Calculated properties

1. rock-salt CaS (Fm-3m), at 2 GPa: DFT (LDA) conduction-band effective mass 0.36 m_e
2. inverse perovskite K3AuO: PBEsol+D3 conduction-band effective mass 0.31 m_e
3. rhombohedral BaTiO3 (No. 160), uniaxial strain ∥ [0001]: +1.5%: DFT (LDA) conduction-band effective mass 0.86 m_e; vs lab value: unstrained BaTiO3 (phase not stated): electron mass = 10 m_e (smallest effective mass, slightly oxygen-deficient)
4. KH (Fm-3m): DFT-PBE conduction-band effective mass 0.52 m_e
5. GaB2N2P (No. 119): DFT-PBEsol (remark: doubtful) conduction-band effective mass 0.40 m_e
6. half-Heusler HfPdSn (F-43m): GLLB-SC conduction-band effective mass 0.43 m_e
7. O3-NaRhO2: mBJ conduction-band effective mass 1.34 m_e
8. CdZnS2 (P-4m2): rev-vdW-DF2 conduction-band effective mass 0.13 m_e
9. magnesium selenide MgSe (No. 36): DFT-PBEsol conduction-band effective mass 0.19 m_e
10. Lu2VPO8 (No. 119): DFT-r2SCAN conduction-band effective mass 1.86 m_e
11. zinc-blende AlAs (F-43m), at 1.5 GPa: revPBE conduction-band effective mass 0.31 m_e; vs lab value: AlAs (zincblende, F-43m) at ambient pressure: electron mass = 0.35 m_e (300 K)
12. KO3Cl phase II (R3m): WC conduction-band effective mass 1.07 m_e
13. rock-salt SrS (No. 225), biaxially strained by +2.4% in the (001) plane: DFT (LDA) (remark: doubtful) conduction-band effective mass 0.41 m_e
14. B1 SrTe, biaxially strained by -0.8% in the (001) plane: LDA (VWN) (remark: doubtful) conduction-band effective mass 0.33 m_e
15. sodium indium oxide NaInO2 (No. 166), uniaxial strain ∥ [0001]: -0.5%: mBJ conduction-band effective mass 0.43 m_e
16. ZnSiN2 (P3m1): GLLB-SC conduction-band effective mass 0.27 m_e
17. half-Heusler TiCoSb: GLLB-SC conduction-band effective mass 1.64 m_e
18. BAlP2 (No. 115): GLLB-SC conduction-band effective mass 0.36 m_e
19. KO3Br (No. 160), biaxially strained by +3.6% in the (0001) plane: DFT (LDA) conduction-band effective mass 0.60 m_e
20. GaAl2As2Sb (No. 119): DFT-PBEsol conduction-band effective mass 0.07 m_e
21. cadmium zinc sulfide CdZn2S3 (No. 156): AM05 conduction-band effective mass 0.15 m_e
22. ScInN2 (P-4m2), +1% biaxial strain in the (001) plane, other dimensions held: optB88-vdW conduction-band effective mass 0.27 m_e
23. AlBAs2 (No. 115), biaxially strained by +1% in the (001) plane: DFT-PBEsol conduction-band effective mass 0.48 m_e
24. CaZn2P2 (P-3m1), -3% uniaxial strain along [0001]: RPBE+D3 conduction-band effective mass 0.33 m_e